- tetragonal Sc₃ZrPd₁₂ (P4/mmm), neutral Zr antisite on the Pd site (ZrPd) (site 2 of 5), 32-atom cell: r2SCAN+SOC D(E) averaged from about 0.4 eV below to about 0.4 eV above E_F 0.457 states/eV per atom
- cubic HoNi₄Au (F4̄3m): HISS D(E) averaged from about 0.4 eV below to about 0.4 eV above E_F 0.334 states/eV per atom, near-E_F spin polarization -45.29 %, highest spin magnetic moment among all atomic sites 3.854 μB
- rhombohedral Ti₁₂Zn₁₁CoN₄ (R3̄m): HSE06 hybrid DFT D(E) averaged from about 0.4 eV below to about 0.4 eV above E_F 0.532 states/eV per atom
- rhombohedral Sc₂IrPt₃ (R3̄m): BLYP D(E) averaged from about 0.4 eV below to about 0.4 eV above E_F 0.887 states/eV per atom
- tetragonal HgFeC₄N₄S₄ (I4̄): DFT (PBEsol) D(E) averaged from about 0.4 eV below to about 0.4 eV above E_F 0.197 states/eV per atom, near-E_F spin polarization -99.99 %, highest spin magnetic moment among all atomic sites 3.109 μB
- orthorhombic Sr₃Pd (Cmcm): MGGAC D(E) averaged from about 0.4 eV below to about 0.4 eV above E_F 0.733 states/eV per atom
- rhombohedral WPd₄ (R3̄m), neutral C interstitial (Cᵢ), 35-atom cell: r2SCAN meta-GGA D(E) averaged from about 0.4 eV below to about 0.4 eV above E_F 0.915 states/eV per atom
- Si5C3 (P3m1), neutral C interstitial, 32-atom cell: r2SCAN meta-GGA D(E) averaged from about 0.4 eV below to about 0.4 eV above E_F 0.129 states/eV per atom
- hexagonal Ba₃In₃Ga₂ (P6₃/mmc), neutral In antisite on the Ga site (InGa), 32-atom cell: DFT (PBEsol) D(E) averaged from about 0.4 eV below to about 0.4 eV above E_F 0.536 states/eV per atom
- tetragonal La₄Ru₄SnGeSi₂ (I4mm): r2SCAN+SOC D(E) averaged from about 0.4 eV below to about 0.4 eV above E_F 0.679 states/eV per atom, enthalpy of mixing ΔH_mix from the P4mm end members La₂Ru₂GeSi and La₂Ru₂SnSi 8.243 meV atom⁻¹
- Sr2IrCu3Ga4 (P-4m2): DFT (PBEsol) D(E) averaged from about 0.4 eV below to about 0.4 eV above E_F 0.480 states/eV per atom
- monoclinic ScFe₅Ga₇ (Cm): DFT-LDA D(E) averaged from about 0.4 eV below to about 0.4 eV above E_F 0.611 states/eV per atom, near-E_F spin polarization -20.47 %, highest spin magnetic moment among all atomic sites 2.413 μB
- cubic DyPdBi (F4̄3m): HSE06 hybrid DFT (remark: doubtful: the cells may be in different spin or electronic states, so their differences needn't come from the stated change) D(E) averaged from about 0.4 eV below to about 0.4 eV above E_F 1.333 states/eV per atom, near-E_F spin polarization -96.68 %, highest spin magnetic moment among all atomic sites 4.958 μB
- monoclinic Nb₆C₅, Cd on the Nb site (CdNb) (site 2 of 2), 1 in 18: DFT (PBEsol) D(E) averaged from about 0.4 eV below to about 0.4 eV above E_F 0.309 states/eV per atom
- orthorhombic HfZr₅N₃ (Cmmm): HSE06 hybrid DFT D(E) averaged from about 0.4 eV below to about 0.4 eV above E_F 0.349 states/eV per atom
- TiNi5 (Cmmm): DFT (PBEsol) D(E) averaged from about 0.4 eV below to about 0.4 eV above E_F 1.107 states/eV per atom, Hill shear modulus 93.23 GPa, Hill-averaged Young's modulus 245.1 GPa, Hill-averaged Poisson ratio 0.314, polycrystalline longitudinal sound velocity 6.323 km s⁻¹, aggregate shear-wave velocity V_S 3.290 km s⁻¹
- Sr2SnSb2 (P4/mbm), neutral Sn vacancy, 30-atom cell: DFT (PBEsol) D(E) averaged from about 0.4 eV below to about 0.4 eV above E_F 0.455 states/eV per atom
- tetragonal Ba₅Ge₂Bi (I4/mcm), neutral Ba vacancy (VBa) (14-fold site), 32-atom cell: r2SCAN meta-GGA D(E) averaged from about 0.4 eV below to about 0.4 eV above E_F 0.444 states/eV per atom
- cubic Sc₂Ir (Fd3̄m), W on the Sc site (WSc) (6-fold site), 1 in 16: DFT (PBEsol) D(E) averaged from about 0.4 eV below to about 0.4 eV above E_F 0.808 states/eV per atom
- trigonal Ni₂Ag₂In₅Bi (P3m1), Pb on the In site (PbIn) (6-fold site), 1 in 15: MS-PBEl D(E) averaged from about 0.4 eV below to about 0.4 eV above E_F 0.427 states/eV per atom
- monoclinic La₂Ir₂Cu (C2/m): optB88-vdW D(E) averaged from about 0.4 eV below to about 0.4 eV above E_F 0.611 states/eV per atom
- rhombohedral LaB₂C (R3̄m), neutral La vacancy (VLa) (3-fold site), 48-atom cell: r2SCAN+SOC D(E) averaged from about 0.4 eV below to about 0.4 eV above E_F 0.281 states/eV per atom
- D019 Fe₃Ge, Co on the Fe site (CoFe), 1 in 18: DFT (PBEsol) D(E) averaged from about 0.4 eV below to about 0.4 eV above E_F 0.891 states/eV per atom, near-E_F spin polarization -26.18 %, total magnetic moment per cell 36.06 μB, highest spin magnetic moment among all atomic sites 2.151 μB
- hexagonal Ti₅Sn₃ (P6₃/mcm), As on the Sn site (AsSn), 8.33% As: r2SCAN+SOC D(E) averaged from about 0.4 eV below to about 0.4 eV above E_F 0.822 states/eV per atom